Calculated properties

Calculations on Cu3Au-type Mg₃In with PBEsol + Boltzmann transport with electron-phonon scattering (remark: the same calculation in r2SCAN missed its lab check on Hall coefficients for a constant mean free path; may not be converged; the functionals disagree on the Hall coefficient's sign) yield an ordinary weak-field Hall coefficient at 295 K (negative if electron-like) of 0.021 ×10⁻¹⁰ m³/C.
Calculations on B33 HfPt (DFT-r2SCAN optimised structure, a0 < c0 < b0) with r²SCAN + Boltzmann transport with a constant relaxation time (remark: this method missed its lab check on Hall coefficients for a constant mean free path; the lattice has imaginary phonons at 295 K in one or more functionals) yield an ordinary weak-field Hall coefficient at 295 K (negative if electron-like) (field along a) of -7.23 ×10⁻¹⁰ m³/C, an ordinary weak-field Hall coefficient at 295 K (negative if electron-like) (field along b) of -2.13 ×10⁻¹⁰ m³/C, an ordinary weak-field Hall coefficient at 295 K (negative if electron-like) (field along c) of -2.87 ×10⁻¹⁰ m³/C and an ordinary weak-field Hall coefficient at 295 K (negative if electron-like) (averaged over directions) of -4.08 ×10⁻¹⁰ m³/C.
Calculations on S2 Sn1 Ta1 (P6₃/mmc) (cell and coordinates from the r²SCAN meta-GGA) with HSE06 + Boltzmann transport with a constant relaxation time (remark: the same calculation in r2SCAN missed its lab check on Hall coefficients for a constant mean free path; may not be converged; so anisotropic that a polycrystal's value can lie far from the mean) yield an ordinary weak-field Hall coefficient at 295 K (negative if electron-like) (field along a) of 2.74 ×10⁻¹⁰ m³/C, an ordinary weak-field Hall coefficient at 295 K (negative if electron-like) (field along c) of 0.399 ×10⁻¹⁰ m³/C and an ordinary weak-field Hall coefficient at 295 K (negative if electron-like) (averaged over directions) of 1.96 ×10⁻¹⁰ m³/C.
With HSE06 + Boltzmann transport with a constant relaxation time, we obtain for Al1 N1 Zr3 (Cmcm) (DFT-r2SCAN optimised structure, a0 < c0 < b0) (remark: the same calculation in r2SCAN missed its lab check on Hall coefficients for a constant mean free path; so anisotropic that a polycrystal's value can lie far from the mean) an ordinary weak-field Hall coefficient at 295 K (negative if electron-like) (field along a) of 14.8 ×10⁻¹⁰ m³/C, an ordinary weak-field Hall coefficient at 295 K (negative if electron-like) (field along b) of 0.810 ×10⁻¹⁰ m³/C, an ordinary weak-field Hall coefficient at 295 K (negative if electron-like) (field along c) of -3.35 ×10⁻¹⁰ m³/C and an ordinary weak-field Hall coefficient at 295 K (negative if electron-like) (averaged over directions) of 4.09 ×10⁻¹⁰ m³/C.